Calculated properties

crystal, symmetry, system, theory, remark, result
Sr2Ca3In2N3, "Cmmm, No. 65", -, r2SCAN+rVV10, the magnetic order is undecided, maximum atomic magnetic moment μ_max 0.22 Bohr magnetons; magnetic polarization J 0.00 T; unsigned degree of spin polarisation at EF 0.0 %; energy gain of the FM state over the most stable alternative spin configuration -1 meV per magnetic atom
PSCl, "Cm, No. 8", -, r2SCAN+D4, -, total magnetic moment per atom 0.00 μ_B/atom
Cs2GeBrCl3, "Aem2, No. 39", -, r²SCAN, -, mean refractive index change per unit pressure 130.90 10⁻³ per GPa; maximum stress-optic coefficient 176.03 per TPa; maximum acousto-optic figure of merit M2 for longitudinal waves 934.04 10⁻¹⁵ s³/kg; Brillouin figure (n⁷p²/ρv)_max 7394.6 10⁻⁹ m² s/kg
AgBiTe2, "R-3m, No. 166", "temperature: 300, doping: 20", scattering in proportion to the density of states in r2SCAN with spin-orbit coupling, -, Seebeck coefficient α with DOS-proportional scattering at an n-type carrier density of 10²⁰ cm⁻³ and 300 K -74 uV/K; thermoelectric power for 10²⁰ holes/cm³ at 300 K in the DOS scattering model 77 uV/K